Simulation summary

Q: What does r2SCAN+rVV10 give for Sr2CuO2IBr in #107?
A: The theoretical least direct gap is 1.01 eV and the theoretical band gap with spin-orbit coupling is 0.56 eV.